First-principles data

When Ir3Ni2Ge2Si3 (space group Cmmm) is calculated with LDA, the D(E) averaged from about 0.2 eV below to about 0.2 eV above EF is 0.342 states/eV per atom.
When CuAu-I ordered InGaAs2 is calculated with PET-OMat-S (machine-learned potential), the softest optical mode frequency at q = 0 (negative if unstable) is 53.25 cm^-1.
When MgSi2 (space group R-3m) (uniaxial strain ∥ [0001]: -0.8%) is calculated with r²SCAN, the D(E) averaged from about 0.2 eV below to about 0.2 eV above EF is 0.240 states/eV per atom and the avg. Fermi velocity vF is 7.752 10⁵ m/s.
When IrRu3 (space group Pm-3m) is calculated with r²SCAN, the D(E) averaged from about 0.2 eV below to about 0.2 eV above EF is 0.892 states/eV per atom and the avg. Fermi velocity vF is 6.854 10⁵ m/s.